DFT results

- CsMnF4 (P4/n), Zn substituting for Mn, 1 in 4: HISS theoretical widest gap near the Fermi level 4.456 eV, theoretical gap between filled and empty levels 4.456 eV, net spin moment of the cell 11 μB, largest spin moment on one atom 3.440 μB
- YFBr2, neutral F vacancy in a sheet, 36-atom cell: HSE06 hybrid DFT theoretical widest gap near the Fermi level 3.560 eV, theoretical gap between filled and empty levels 1.392 eV, net spin moment of the cell 1 μB, largest spin moment on one atom 0.070 μB
- TaVIr₂Ge₂ (Pm): HSE06 hybrid DFT theoretical widest gap near the Fermi level 1.215 eV, theoretical gap between filled and empty levels 1.215 eV
- Ca₄Al₆O₁₃ (C4A3) (I4̄3m), S_O center (3-fold site), with 3.85% sulfur: DD-RSH-CAM theoretical widest gap near the Fermi level 6.988 eV, theoretical gap between filled and empty levels 6.988 eV